Simulation summary

formula, space group, system, theory, remark, result, measured
rhombohedral GeSnO₃, R3m, -, DFT-r2SCAN, -, elastic stiffness c33 149.4 GPa; elastic stiffness c44 49.19 GPa; Hill-averaged Poisson ratio 0.304; polycrystalline P-wave velocity 5.820 km/s; transverse sound velocity vt of the polycrystalline aggregate 3.089 km/s; Debye characteristic temperature from elastic data 429.6 K, -
triclinic MnCoPd₂Ni₈, P1̄, +2.4% (001) biaxial strain, HSE12s, -, density of states within about 0.4 eV of the Fermi energy 0.247 states/eV per atom; spin polarization P close to the Fermi level -14.76 %; maximum site-projected spin moment 4.355 μB, -
monoclinic FrAgCu₂S₂, C2/m, "ordered, space group C2/m, 33% unlike pairs", DFT-r2SCAN, -, volume per atom 29.8 Å3/atom, -
rhombohedral Al₆N₅Sb, R3, -, DFT-PBEsol, -, enthalpy of formation -0.90 eV per atom, -
tetragonal Na₄SeO₅, I4, -, DFT-PBEsol, -, B0 40 GPa, -
rhombohedral CsICl₆, R3̄, -1.5% (0001) biaxial strain, DFT-HSE06, -, calculated VBM–CBM gap 3.34 eV, -
monoclinic C₆H₃Cl₃, C2/c, external pressure of 2 GPa, HSEsol, -, conduction-band effective mass 2.71 mₑ, -
Zr2Nb2Si3, C2/m, -, DFT-HSE06, -, calculated VBM–CBM gap 0.00 eV, -
tetragonal K₃RhO₄, I4/mmm, -, DFT-HSE06, doubtful, calculated VBM–CBM gap 0.88 eV, -
Kr, Fm-3m, -, HSE06+D3, -, calculated minimum direct energy gap 8.647 eV, "Kr (solid, Fm-3m): band gap = 11.7 eV"
BiRhF6, R-3, -, DFT-HSE06, doubtful: two programs disagree under PBEsol, cell parameter a 5.533 Å, -
tetragonal Hg₂Sn₂S₃Te, P4mm, -, PET-OMat-S (machine-learned potential), -, enthalpy of formation -0.20 eV per atom, -
tetragonal Co₂WSi₂, I4/mmm, -, DFT-PBEsol, -, lowest optical phonon frequency at Γ (imaginary shown as negative) 103.1 cm^-1, -
NbTa3C2, C2/m, -, revTPSS, -, density of states within about 0.4 eV of the Fermi energy 0.314 states/eV per atom, -
rhombohedral YCuF₆, R3̄, -, DFT-r2SCAN, doubtful, conduction-band effective mass 2.18 mₑ, -
Ta6Pt7, R-3m, -, HSEsol, -, density of states within about 0.4 eV of the Fermi energy 0.593 states/eV per atom, -